Calculations on the 24 Zn atoms in amorphous InGaZnO4 with a low mass density of 5.24 g cm⁻³ (pristine, quenched model 2) with r²SCAN (remark: not checked against measurements; a learned potential made the glass) yield a standard deviation over atoms of the initial-state Zn 1s shift of 0.26 eV, a lowest initial-state Zn 1s binding-energy shift (relative to their mean) of -0.55 eV and a highest initial-state Zn 1s binding-energy shift (relative to their mean) of 0.43 eV.